At the transition-state theory on optB88-vdW//r2SCAN+rVV10 (no better than guessing on published processes) level, the initial uptake of Mo(CO)6 after the inhibitor trimethylamine (100 Pa; a layer with a one-molecule gap in each cell wherever it stays) on bare W(110) versus amorphous Si3N4 with 4.3 NH2 and 4.3 NH per nm² (precursor at 10 Pa) (remark: r2SCAN+rVV10 missed its lab check on sticking probabilities; first steps on ideal surfaces, not a film's selectivity; one patch of a glass that a learned potential made; the slab has a lower form; this approach missed its lab check on selectivity; uptake on W(110) may be too high) shows a log10 of the uptake rate on W(110) over that on Si3N4 (150 °C) of 10.4, a log10 of the uptake rate on W(110) over that on Si3N4 (250 °C) of 9.2 and a log10 of the uptake rate on W(110) over that on Si3N4 (350 °C) of 8.4.